DFT results

When LuCuSn (P63mc) is calculated with DFT-PBEsol, the phonon-limited basal-plane resistivity at 300 K is 12.88 uOhm cm, the phonon-induced electrical resistivity in the c direction at 300 K is 38.95 uOhm cm, the λ is 0.084 and the conduction-electron mean free path at 300 K is 29.77 nm.

When SrAgNiZn (R3m) is calculated with DFT-PBEsol (remark: doubtful), the phonon-limited basal-plane resistivity at 300 K is 14.96 uOhm cm, the phonon-induced electrical resistivity in the c direction at 300 K is 64.21 uOhm cm, the λ is 0.376 and the conduction-electron mean free path at 300 K is 7.640 nm.

We ran DFT-PBEsol on ZrNiP (P63/mmc) and found that its phonon-limited basal-plane resistivity at 300 K is 41.11 uOhm cm, its phonon-induced electrical resistivity in the c direction at 300 K is 31.66 uOhm cm, its λ is 0.551 and its conduction-electron mean free path at 300 K is 3.581 nm.

When Zr2Nb2Zn (I4/mmm) is calculated with DFT-PBEsol, the phonon-limited basal-plane resistivity at 300 K is 31.84 uOhm cm, the phonon-induced electrical resistivity in the c direction at 300 K is 96.18 uOhm cm, the λ is 0.848 and the conduction-electron mean free path at 300 K is 2.472 nm.

When Ba2Al4Si3Sn (P-4m2) is calculated with DFT (r2SCAN), the phonon-limited basal-plane resistivity at 300 K is 16.53 uOhm cm, the phonon-induced electrical resistivity in the c direction at 300 K is 253.1 uOhm cm, the λ is 0.582 and the conduction-electron mean free path at 300 K is 6.537 nm.

When ordered Zr0.5Ti0.5C (P4/mmm) is calculated with DFT-PBEsol, the phonon-limited basal-plane resistivity at 300 K is 20.83 uOhm cm, the phonon-induced electrical resistivity in the c direction at 300 K is 20.57 uOhm cm, the λ is 0.239 and the conduction-electron mean free path at 300 K is 14.27 nm.

We ran DFT-PBEsol on BaScSb (P4/nmm) (remark: doubtful) and found that its phonon-limited basal-plane resistivity at 300 K is 139.8 uOhm cm, its phonon-induced electrical resistivity in the c direction at 300 K is 233.9 uOhm cm, its λ is 0.719 and its conduction-electron mean free path at 300 K is 2.775 nm.

When Pt2Cu (P63/mmc) is calculated with DFT-PBEsol, the phonon-limited basal-plane resistivity at 300 K is 5.564 uOhm cm, the phonon-induced electrical resistivity in the c direction at 300 K is 8.792 uOhm cm, the λ is 0.267 and the conduction-electron mean free path at 300 K is 10.47 nm.

When ordered ScTe0.5S0.5 (P63/mmc) (biaxially strained by -2.4% in the (0001) plane) is calculated with DFT-PBEsol, the phonon-limited basal-plane resistivity at 300 K is 17.46 uOhm cm, the phonon-induced electrical resistivity in the c direction at 300 K is 28.90 uOhm cm, the λ is 0.109 and the conduction-electron mean free path at 300 K is 20.38 nm.

We ran DFT (r2SCAN) on ordered Sr2Sb0.5As0.5 (P4/mmm) and found that its phonon-limited basal-plane resistivity at 300 K is 33.32 uOhm cm, its phonon-induced electrical resistivity in the c direction at 300 K is 30.72 uOhm cm, its λ is 0.224 and its conduction-electron mean free path at 300 K is 9.173 nm.

When NbO-type WN (biaxially strained by -1% in the (001) plane) is calculated with DFT (r2SCAN), the phonon-limited basal-plane resistivity at 300 K is 17.76 uOhm cm, the phonon-induced electrical resistivity in the c direction at 300 K is 18.20 uOhm cm, the λ is 0.538 and the conduction-electron mean free path at 300 K is 6.912 nm.

We ran DFT (r2SCAN) on SrAgLiSi2 (I-4m2) (keeping the SrAgCuSi2 lattice) and found that its phonon-limited basal-plane resistivity at 300 K is 18.64 uOhm cm, its phonon-induced electrical resistivity in the c direction at 300 K is 12.13 uOhm cm, its λ is 0.374 and its conduction-electron mean free path at 300 K is 9.581 nm.

When NbW4MoC6 (P-6m2) is calculated with DFT (r2SCAN), the phonon-limited basal-plane resistivity at 300 K is 15.51 uOhm cm, the λ is 0.302 and the conduction-electron mean free path at 300 K is 10.85 nm.

When ZrNbWN3 (P-3m1) is calculated with DFT (r2SCAN), the phonon-limited basal-plane resistivity at 300 K is 59.28 uOhm cm, the phonon-induced electrical resistivity in the c direction at 300 K is 156.4 uOhm cm, the λ is 0.772 and the conduction-electron mean free path at 300 K is 2.840 nm.

We ran DFT (r2SCAN) on ordered Ba0.5Sr0.5Ga2 (P6/mmm) and found that its phonon-limited basal-plane resistivity at 300 K is 36.22 uOhm cm, its phonon-induced electrical resistivity in the c direction at 300 K is 157.7 uOhm cm, its λ is 0.439 and its conduction-electron mean free path at 300 K is 5.044 nm.

We ran DFT (r2SCAN) on CaLaAuCu (P3m1) and found that its phonon-limited basal-plane resistivity at 300 K is 61.32 uOhm cm, its phonon-induced electrical resistivity in the c direction at 300 K is 56.53 uOhm cm, its λ is 0.566 and its conduction-electron mean free path at 300 K is 3.071 nm.

We ran DFT (r2SCAN) on Sr2NiCuP2 (P-6m2) and found that its phonon-limited basal-plane resistivity at 300 K is 14.85 uOhm cm, its λ is 0.218 and its conduction-electron mean free path at 300 K is 10.61 nm.

When HfPtAgCu (I-4m2) (keeping the HfPtPdCu lattice) is calculated with DFT-PBEsol, the phonon-limited basal-plane resistivity at 300 K is 21.09 uOhm cm, the phonon-induced electrical resistivity in the c direction at 300 K is 49.20 uOhm cm, the λ is 0.234 and the conduction-electron mean free path at 300 K is 9.780 nm.

When BaZnGaSn2 (I-4m2) is calculated with DFT (r2SCAN), the phonon-limited basal-plane resistivity at 300 K is 21.34 uOhm cm, the phonon-induced electrical resistivity in the c direction at 300 K is 135.9 uOhm cm, the λ is 0.396 and the conduction-electron mean free path at 300 K is 10.25 nm.

When Zr3C2 (R-3m) (keeping the Ta3C2 lattice) is calculated with DFT (r2SCAN), the phonon-limited basal-plane resistivity at 300 K is 17.83 uOhm cm, the phonon-induced electrical resistivity in the c direction at 300 K is 17.29 uOhm cm, the λ is 0.203 and the conduction-electron mean free path at 300 K is 11.86 nm.

We ran DFT (r2SCAN) on NbPtSi (P4/nmm) and found that its phonon-limited basal-plane resistivity at 300 K is 54.53 uOhm cm, its phonon-induced electrical resistivity in the c direction at 300 K is 20.78 uOhm cm, its λ is 0.539 and its conduction-electron mean free path at 300 K is 4.623 nm.

When Ni3Zn3Ge (R-3m) is calculated with DFT (r2SCAN), the phonon-limited basal-plane resistivity at 300 K is 18.23 uOhm cm, the phonon-induced electrical resistivity in the c direction at 300 K is 15.88 uOhm cm, the λ is 0.400 and the conduction-electron mean free path at 300 K is 6.258 nm.

When HfCo2B2 (I4/mmm) is calculated with DFT (r2SCAN), the phonon-limited basal-plane resistivity at 300 K is 11.01 uOhm cm, the phonon-induced electrical resistivity in the c direction at 300 K is 4.781 uOhm cm, the λ is 0.242 and the conduction-electron mean free path at 300 K is 12.59 nm.

When Nb3Mo3IrAl (R3) is calculated with DFT (r2SCAN) (remark: doubtful), the phonon-limited basal-plane resistivity at 300 K is 251.9 uOhm cm, the phonon-induced electrical resistivity in the c direction at 300 K is 229.3 uOhm cm, the λ is 1.893 and the conduction-electron mean free path at 300 K is 0.724 nm.